{"compound": "non-crystalline Ga-Zn oxide of metal composition Ga:Zn = 1:5", "system": "Zn atom (bonded to 4 O; 3.26 Å from the defect) at an O vacancy (charge 0; the missing O was bonded to 4 Zn; nearest metals Zn at 1.6 Å, Zn at 1.7 Å, Zn at 1.7 Å, Zn at 2.0 Å and Zn at 3.1 Å)", "method": "LAK on r2SCAN geometries", "remark": "such values missed their lab check; a learned potential made the glass", "quadrupole coupling C_Q of ⁶⁷Zn [MHz]": 28.9}